Calculated properties

| formula | system | method | result |
|---|---|---|---|
| [BF2(OH)(H2O)] species in an aqueous medium | tetrahedral geometry, singlet state | B3LYP-D4/C-PCM with no outer waters | r(B–F) 1.396 angstrom; B–O(hydroxo) bond length 1.402 angstrom; bond length R(B–OH₂) 1.621 angstrom |
| [BF2(OH)2]⁻ anion in water | tetrahedral geometry, singlet state | B3LYP-D4/C-PCM with no outer waters | r(B–F) 1.442 angstrom; B–O(hydroxo) bond length 1.452 angstrom |